Within WC, a neutral Hf vacancy in a sheet of HfSeTe (biaxial strain ε_∥ = +4.8%, cell size 36 atoms) is found to have a work function of 5.65 eV.
Within r2SCAN meta-GGA, the (10-11) facet of lonsdaleite (C) (P6_3/mmc, hexagonal) (d_slab = 12.5 Å, hydrogen termination) (remark: doubtful: it includes the strain energy of another functional's geometry) is found to have a surface energy relative to the bulk and H2 molecules of -0.954 J/m².
Within PET-OMat-S (machine-learned potential), the monoclinic WMo2Ni2 (100) surface (C2/m, monoclinic) (t_film = 11.9 Å) is found to have a surface energy of 2.74 J/m2.
Within MACE-MPA-0 (machine-learned potential), tetragonal MgScSe2I (I-4m2, tetragonal) (remark: without LO-TO splitting) is found to have a top optical phonon of 277 cm-1.
the orthorhombic MgHgZnTe3 (100) surface (Imm2, orthorhombic) (t_film = 4.5 Å) was studied in HSE06@PBE, where its electron affinity equals 3.21 eV.
tetragonal SiWO4 (P-4m2, tetragonal) was studied in rev-vdW-DF2, where its density of states within about 0.4 eV of the Fermi level equals 0.412 states/eV per atom.
tetragonal B3P2As (I-4m2, tetragonal) was studied in DFT-LDA, where its mean electron mass equals 0.33 m_e.
monoclinic YSbO4 (P2/c, monoclinic) was studied in PW91, where its energy of formation equals -2.41 eV/atom.
Within EAM (force field), rhombohedral ZrTa6 (R-3, rhombohedral) is found to have a volume of 18.6 Å³/atom.
α-Bi2Pd (C2/m) was studied in GGA-PBEsol (remark: doubtful), where its density of states within about 0.2 eV of the Fermi level equals 0.367 states/eV per atom.
Within PET-OMAD-S (machine-learned potential), the orthorhombic NbV2Si6 (001) surface (C222, orthorhombic) (t_film = 19.4 Å) is found to have a surface energy of 2.18 J/m2.
The (010) surface of InGaAlAs3 (Imm2) (8.3 Å film) was studied in GGA-PBE, where its mean distance to the nearest neighbour equals 2.506 Å, its distance between the film's outermost nuclei equals 6.870 Å and its shortest distance between two atoms equals 2.445 Å.
the trigonal HgZnSe2 (11-20) surface (P3m1, trigonal) (t_film = 6.2 Å) was studied in DFT-LDA (remark: doubtful: it includes the strain energy of another functional's geometry), where its surface energy equals 0.33 J/m2.
Ge5Si3 (Cm) was studied in LAK, where its calculated widest gap near the Fermi level equals 0.844 eV and its calculated gap between filled and empty levels equals 0.844 eV.
Within Stillinger-Weber (force field), the wurtzite CdTe (10-10) surface (t_film = 16.2 Å) is found to have a surface energy of 0.48 J/m2.
orthorhombic In4AlB3Sb4As4 (Imm2, orthorhombic) was studied in GGA-PBE, where its energy of formation equals 0.20 eV/atom.